Computed values

ωB97M-V//ωB97X-D3(BJ) run on gas-phase reaction BClBr2⁻ → BClBr + Br⁻ (remark: not checked against measurements) finished: ΔE_diss(0 K) = 1.70 eV
ωB97M-V//ωB97X-D3(BJ) run on gas-phase fragmentation of the TeBr anion to Br⁻ and neutral Te (remark: not checked against measurements) finished: ΔE_diss(0 K) = 1.24 eV
ωB97M-V//ωB97X-D3(BJ) run on SiCl3 neutral loss (Ti(SiCl3)Cl3⁻ → TiCl3⁻, gas phase) (remark: not checked against measurements) finished: ΔE_diss(0 K) = 2.90 eV
ωB97M-V//ωB97X-D3(BJ) run on gas-phase reaction CHI⁻ → CI + H⁻ (remark: not checked against measurements) finished: ΔE_diss(0 K) = 4.45 eV